Simulation summary

r2SCAN predicts that Zn3CaS4 [Pmn21] has a theoretical band gap of 2.63 eV.

Experimentally, Cu2CdSiS4 (orthorhombic, Pmn21) has a band gap of 2.45 eV. HSE06 predicts that Cu2CdSiS4 [I-42m] has a theoretical band gap of 2.35 eV.

r2SCAN predicts that Ca2RuSbO7 [Imma] has a theoretical band gap of 0.99 eV.

HSE06 predicts that TlTiF5 [Pnma] has a theoretical band gap of 4.84 eV.

HSE06 gives RbFr2Sb [F-43m] a theoretical band gap of 0.88 eV.

HSE06 predicts that Cu2MgZrS4 [I-4] has a theoretical band gap of 2.56 eV.

In the lab, MoN (hexagonal, ordered, P63mc) shows a band gap of 0 eV (a metal, no gap). r2SCAN gives MoN [Pnma] (spin-paired calculation) a theoretical band gap of 0.00 eV.

r2SCAN gives Sr2Ge2Si [P41212] a theoretical band gap of 0.00 eV.